DFT results

Within r²SCAN, a Zn atom (bonded to 3 O; to 4 O without the defect; 2.41 Å from the defect) at an O vacancy holding one H (charge +1; as H on metal; the missing O was bonded to 4 Zn; nearest metals Zn at 1.9 Å, Zn at 1.9 Å, Zn at 2.4 Å, Zn at 3.1 Å and Zn at 3.2 Å) in amorphous indium zinc oxide with an atomic In:Zn ratio of 1:2 (remark: such values missed their lab check; a learned potential made the glass) is found to have a ⁶⁷Zn quadrupolar coupling constant C_Q of 51.7 MHz and an electric-field-gradient (EFG) asymmetry η of 0.20.
A Zn atom (bonded to 5 O; to 4 O without the defect; 3.97 Å from the defect) at an O vacancy (charge 0; the missing O was bonded to 1 In and 3 Zn; nearest metals In at 1.7 Å, Zn at 1.8 Å, Zn at 2.1 Å, Zn at 2.5 Å and In at 3.3 Å) in amorphous indium zinc oxide with an atomic In:Zn ratio of 1:3 was studied in r²SCAN (remark: such values missed their lab check; a learned potential made the glass; it may ionize in a larger cell; the sign means little, as η is near 1), where its ⁶⁷Zn quadrupolar coupling constant C_Q equals 18.5 MHz and its electric-field-gradient (EFG) asymmetry η equals 0.99.
A Zn atom (bonded to 3 O; to 4 O without the defect; 2.47 Å from the defect) at an O vacancy holding one H (charge +1; as H on metal; the missing O was bonded to 1 Ga and 3 Zn; nearest metals Zn at 1.7 Å, Zn at 2.3 Å, Zn at 2.5 Å, Zn at 2.6 Å and Ga at 3.3 Å) in amorphous gallium zinc oxide with an atomic Ga:Zn ratio of 1:2 was studied in r²SCAN (remark: such values missed their lab check; a learned potential made the glass; includes a lasting rearrangement of the glass), where its ⁶⁷Zn quadrupolar coupling constant C_Q equals 48.0 MHz and its electric-field-gradient (EFG) asymmetry η equals 0.72.
A Zn atom (bonded to 3 O; to 4 O without the defect; 1.83 Å from the defect) at an O vacancy (charge 0; the missing O was bonded to 2 In and 2 Zn; nearest metals Zn at 1.8 Å, In at 1.9 Å, Zn at 2.1 Å, In at 2.4 Å and Ga at 3.4 Å) in amorphous In-Ga-Zn-O (In:Ga:Zn = 4:2:3) was studied in r²SCAN (remark: such values missed their lab check; a learned potential made the glass), where its ⁶⁷Zn quadrupolar coupling constant C_Q equals -13.0 MHz and its electric-field-gradient (EFG) asymmetry η equals 0.28.
A Zn atom (bonded to 4 O at 1.93 to 2.00 Å) in amorphous indium zinc oxide with an atomic In:Zn ratio of 1:5 (quenched structure 3, no defects) was studied in LAK on r2SCAN geometries (remark: such values missed their lab check; a learned potential made the glass), where its ⁶⁷Zn quadrupolar coupling constant C_Q equals 10.1 MHz.
Within HSE06 on r2SCAN geometries, a Zn atom (bonded to 4 O; 3.89 Å from the defect) at an O vacancy holding one H (charge +1; as H on metal; the missing O was bonded to 1 Ga and 3 Zn; nearest metals Zn at 1.7 Å, Zn at 2.1 Å, Zn at 2.2 Å, Ga at 3.0 Å and Zn at 3.4 Å) in amorphous gallium zinc oxide with an atomic Ga:Zn ratio of 1:5 (remark: such values missed their lab check; a learned potential made the glass) is found to have a ⁶⁷Zn quadrupolar coupling constant C_Q of 18.1 MHz.
Within HSE06 on r2SCAN geometries, a Zn atom (bonded to 4 O; 2.45 Å from the defect) at interstitial H (charge -1; as a hydroxyl; nearest metals Zn at 2.4 Å, Ga at 2.4 Å, Zn at 2.4 Å, Zn at 2.6 Å and Ga at 3.2 Å) in amorphous gallium zinc oxide with an atomic Ga:Zn ratio of 1:1 (remark: such values missed their lab check; a learned potential made the glass; metals trap two of the electrons; includes a lasting rearrangement of the glass) is found to have a ⁶⁷Zn quadrupolar coupling constant C_Q of -23.2 MHz.
Within HSE06 on r2SCAN geometries, a Zn atom (bonded to 4 O; 3.80 Å from the defect) at an O vacancy with one H 2.2 Å away (charge -1; as H on metal; the missing O was bonded to 1 In and 3 Zn; the metals nearest to the vacant site are Zn at 1.5 Å, In at 1.9 Å, Zn at 2.4 Å, Zn at 2.5 Å and Zn at 3.7 Å) in amorphous In-Ga-Zn-O (In:Ga:Zn = 2:1:2) (remark: such values missed their lab check; a learned potential made the glass; metals trap two of the electrons, and in HSE06 such forms are almost never as stable as charge +1) is found to have a ⁶⁷Zn quadrupolar coupling constant C_Q of -17.7 MHz.